DFT results

## Sm2O3 (C2/m, no. 12)
DFT-r2SCAN results
samarium 5d occupation number per atom: 1.2
normalized first moment of the occupied Sm 5d projected density of states about the VBM: -1.99 eV
oxygen 2p occupation number per atom: 4.9
normalized first moment of the occupied O 2p projected density of states about the VBM: -1.38 eV

## C11H13N3O9Zn (P-1)
r²SCAN+rVV10 results
carbon 2p occupation number per atom: 2.5
normalized first moment of the occupied C 2p projected density of states about the VBM: -4.72 eV
oxygen 2p occupation number per atom: 4.8
normalized first moment of the occupied O 2p projected density of states about the VBM: -3.22 eV

## YPd5Ge (P4/mmm)
DFT-r2SCAN results
germanium 4p occupation number per atom: 2.7
Ge 4p-band center vs. EF (occupied states): -4.03 eV

## FeLa3Br3 (P2_1/m, no. 11)
r²SCAN+rVV10 results
lanthanum 5d occupation number per atom: 2.0
normalized first moment of the occupied La 5d projected density of states about the VBM: -2.22 eV
lanthanum 4f occupation number per atom: 0.2
normalized first moment of the occupied La 4f projected density of states about the VBM: -1.71 eV
iron 3d occupation number per atom: 7.0
normalized first moment of the occupied Fe 3d projected density of states about the VBM: -1.54 eV

## Zn2Hf2Sc (Cmcm, no. 63)
DFT-r2SCAN results
scandium 3d occupation number per atom: 2.0
Sc 3d-band center vs. EF (occupied states): -1.62 eV
hafnium 5d occupation number per atom: 3.4
Hf 5d-band center vs. EF (occupied states): -1.74 eV
zinc 3d occupation number per atom: 9.9
Zn 3d-band center vs. EF (occupied states): -7.35 eV

## VZrCa2O6 (P2_1/c, no. 14)
r²SCAN+U results
zirconium 4d occupation number per atom: 1.9
normalized first moment of the occupied Zr 4d projected density of states about the VBM: -4.38 eV
vanadium 3d occupation number per atom: 2.9
normalized first moment of the occupied V 3d projected density of states about the VBM: -3.66 eV
oxygen 2p occupation number per atom: 5.1
normalized first moment of the occupied O 2p projected density of states about the VBM: -3.39 eV

## Y3ScIr4 (P4/mmm)
DFT-r2SCAN results
yttrium 4d occupation number per atom: 2.1
Y 4d-band center vs. EF (occupied states): -2.86 eV
scandium 3d occupation number per atom: 1.8
Sc 3d-band center vs. EF (occupied states): -2.80 eV
iridium 5d occupation number per atom: 8.1
Ir 5d-band center vs. EF (occupied states): -2.62 eV

## NiCuBiSe3 (P2_12_12_1, no. 19)
DFT-r2SCAN results
bismuth 6s occupation number per atom: 1.9
normalized first moment of the occupied Bi 6s projected density of states about the VBM: -10.86 eV
bismuth 6p occupation number per atom: 2.5
copper 3d occupation number per atom: 9.7
normalized first moment of the occupied Cu 3d projected density of states about the VBM: -2.16 eV
nickel 3d occupation number per atom: 8.8

## C28H20Br2HgN8O2 (P-1, no. 2)
r²SCAN+rVV10 results
nitrogen 2p occupation number per atom: 3.5
normalized first moment of the occupied N 2p projected density of states about the VBM: -4.88 eV
hydrogen 1s occupation number per atom: 0.7
normalized first moment of the occupied H 1s projected density of states about the VBM: -6.27 eV
bromine 4p occupation number per atom: 5.6
normalized first moment of the occupied Br 4p projected density of states about the VBM: -1.87 eV

## Sc11Fe4In9 (Cmmm)
DFT-r2SCAN results
scandium 3d occupation number per atom: 1.9
Sc 3d-band center vs. EF (occupied states): -1.54 eV
iron 3d occupation number per atom: 6.9
Fe 3d-band center vs. EF (occupied states): -1.83 eV
indium 5s occupation number per atom: 1.2
In 5s-band center vs. EF (occupied states): -5.96 eV

## Zn2AuMgY4 (R-3m, no. 166)
DFT-r2SCAN results
yttrium 4d occupation number per atom: 2.4
Y 4d-band center vs. EF (occupied states): -1.73 eV
gold 5d occupation number per atom: 9.5
Au 5d-band center vs. EF (occupied states): -5.21 eV
zinc 3d occupation number per atom: 9.9
Zn 3d-band center vs. EF (occupied states): -7.12 eV

## InPd2O4 (I4_1/a, no. 88)
DFT-r2SCAN results
palladium 4d occupation number per atom: 8.4
Pd 4d-band center vs. EF (occupied states): -2.89 eV
indium 5s occupation number per atom: 0.6
In 5s-band center vs. EF (occupied states): -5.08 eV
indium 5p occupation number per atom: 0.7
In 5p-band center vs. EF (occupied states): -4.09 eV

## Al2Zn3 (R-3m, no. 166)
DFT-r2SCAN results
zinc 3d occupation number per atom: 10
Zn 3d-band center vs. EF (occupied states): -7.96 eV
aluminum 3p occupation number per atom: 2.7
Al 3p-band center vs. EF (occupied states): -4.56 eV

## C3H7N9O (P2_1/c, no. 14)
r²SCAN+rVV10 results
carbon 2p occupation number per atom: 1.9
normalized first moment of the occupied C 2p projected density of states about the VBM: -6.22 eV
hydrogen 1s occupation number per atom: 0.5
normalized first moment of the occupied H 1s projected density of states about the VBM: -7.71 eV
oxygen 2p occupation number per atom: 4.1
normalized first moment of the occupied O 2p projected density of states about the VBM: -6.29 eV

## ZnPt6Mo (P4/mmm, no. 123)
DFT-r2SCAN results
molybdenum 4d occupation number per atom: 5.1
Mo 4d-band center vs. EF (occupied states): -3.68 eV
platinum 5d occupation number per atom: 9.0
Pt 5d-band center vs. EF (occupied states): -3.80 eV
zinc 3d occupation number per atom: 10
Zn 3d-band center vs. EF (occupied states): -7.39 eV

## BaPd3Sn (Imma)
DFT-r2SCAN results
tin 5p occupation number per atom: 2.9
Sn 5p-band center vs. EF (occupied states): -2.88 eV